Computed values

| formula | space group | case | experimental value | method | remark | result |
|---|---|---|---|---|---|---|
| Cs2TiF6 | P-3m1 | +2.4% [1-100] uniaxial strain | - | DFT-LDA | - | energy relative to the unstrained structure 1.242 meV/atom; stress along the uniaxial loading direction (positive for tension) 1.022 GPa |
| MnBi | P63/mmc | - | a = 4.27, c = 6.15 Å (NiAs type), density 8.8 g/cm³ (hexagonal) | DFT (PBEsol) | - | lattice parameter a 4.212 Å; c 5.633 Å; theoretical density 10.13 g/cm³; average nearest-neighbor distance 2.810 Å; minimum distance from Mn to its nearest neighbors 2.810 Å; longest Mn–neighbour distance in the first coordination sphere 2.816 Å |
| MnFe2Pt4Ni5 | P4mm | - | - | DFT (PBEsol) | - | electronic density of states near the Fermi level (within about 0.4 eV) 0.905 states/eV per atom; spin polarization around the Fermi energy -33.08 %; largest atomic spin magnetic moment 3.434 Bohr magnetons |
| TaTiW2 | F-43m | - | - | SevenNet-0 (machine-learned potential) | - | ΔHf -0.25 eV per atom |
| ordered Sn0.75Ge0.25Se | Pm | ε_biax = -1% in the (001) plane | - | r2SCAN+rVV10 | - | calculated minimum direct band gap 1.089 eV |
| Y2HgP2Br2 | R3m | - | - | DFT-LDA | - | cell volume per atom 27.5 Å3/atom |
| Ni6BAs2 | P-62m | - | - | RPBE | - | calculated band gap 0.00 eV |
| Ta6Co7 mu phase | - | shear strain of +2.25% between the [11-20] and [1-100] directions | - | DFT (PBEsol) | - | average nearest-neighbor distance 2.483 Å; minimum distance from Ta to its nearest neighbors 2.591 Å; longest Ta–neighbour distance in the first coordination sphere 3.130 Å |
| Sn2Si3Ge5 | Cm | +2.4% biaxial strain in the (100) plane, other dimensions held | - | DFT (PBEsol) | - | calculated band gap 0.00 eV |
| K2SrNiN6O12 | Fm-3 | at 4.5 GPa | - | B3LYP | - | calculated band gap 3.47 eV |
| In2GaAlO6 | P-6m2 | at p = 6 GPa | - | SevenNet-l3i5 (machine-learned potential) | - | frequency of the lowest Γ-point optical mode (negative values denote imaginary frequencies) 87.45 cm^-1 |
| 4H diamond (C) | - | - | C (diamond, Fd-3m): shear modulus 535 GPa, Young's modulus 1000 GPa (type IIa) | DFT-LDA | - | Voigt–Reuss–Hill shear modulus 553.1 GPa; VRH-averaged elastic modulus E 1188 GPa; elastic tensor component C11 1242 GPa; elastic tensor component C12 107.3 GPa; elastic tensor component C13 37.84 GPa |
| Ge8SSe3Te4 | Pm | +1.6% [010] uniaxial strain | - | rev-vdW-DF2 | - | cell volume per atom 25.9 Å3/atom |
| TaSbS5 | I4mm | - | - | SevenNet-0 (machine-learned potential) | doubtful: it relaxed to a cell whose proportions differ from the given one's by over 8% | frequency of the lowest Γ-point optical mode (negative values denote imaginary frequencies) -80.39 cm^-1 |
| GeSe | - | sheet, +2.4% uniaxial strain along a shortest lattice vector, other dimensions held | - | WC | - | CBM depth below vacuum 3.60 eV |
| HfCo2PdSi4 | Pm | ε_biax = -0.75% in the (010) plane | - | PW91 | - | calculated band gap 0.00 eV |